compound	system	functional	remark	average Cr–O bond distance for coordinated carboxy groups [angstrom]	average Cr–O distance to the oxo ligands [angstrom]	number of H-bonds donated to outer-shell waters	number of hydrogen bonds donated to the solute by outer-shell water molecules
aqueous [CrO3(C2H4O2)]	tetrahedral, singlet, ligand bound by 1 carboxyl O, protonated at carboxyl O; ligand, in any protonation state: acetate	B3LYP-D4/C-PCM with 12 explicit outer waters	a species may have a lower form	1.891	1.592	0.00	5